Simulation summary

Calculations on BiAg3Te4 in I4/mmm, tetragonal (lattice parameters set to In3BiTe4 values) with DFT (PBEsol) (remark: without LO-TO splitting) yield a highest zone-center phonon frequency of 77 cm-1.